| formula | space group | system | method | remark | oxygen-17 hyperfine interaction tensor eigenvalue closest to zero [MHz] | ¹⁷O HFC principal value Aii (second largest in magnitude) [MHz] | ¹⁷O A-tensor eigenvalue of largest magnitude [MHz] | core contribution to the ¹⁷O Fermi contact term [MHz] |
|---|---|---|---|---|---|---|---|---|
| monoclinic gallium sesquioxide | - | tin atom occupying a gallium lattice site neighboring an oxygen self-interstitial, charge 0, spin 1/2, on the Ga site with 6 O at a mean 2.00 Å, about C1 symmetry, nucleus: O with 2 Ga at 2.01 to 2.22 Å, 2 O at 2.11 to 2.15 Å and 1 Sn at 2.20 Å, part of the defect and with the most spin | HSE06 | this charge is never the stable one | 74.3 | 75.4 | -255 | 96.5 |
| corundum (aluminum(III) oxide) | - | magnesium atom occupying an aluminum lattice site neighboring a zinc atom occupying an aluminum lattice site, charge +1, spin 3/2, about C1 symmetry, nucleus: O with 2 Al at 1.85 to 1.93 Å, 1 Mg at 1.95 Å and 1 Zn at 1.98 Å, 4.2 Å from the atom with the most spin | HSE06 | - | 1.26 | 6.42 | -46.2 | 16.0 |
| monoclinic HfO2 | P21/c | Pb on Hf's site, charge +1, spin 1/2, about C1 symmetry, nucleus: O with 3 Hf at 2.04 to 2.16 Å, 2.72 Å from the atom with the most spin | HSE06 | - | 0.01 | 0.41 | -37.5 | 10.6 |